Computed values

Formula & Symmetry & System & Theory & E_strain [meV/atom] & Uniaxial stress (+ tensile, − compressive) [GPa] \\
\hline
GeSi7 & Amm2 & -0.5% uniaxial strain along [001] & Tersoff (force field) & 0.150 & -0.473 \\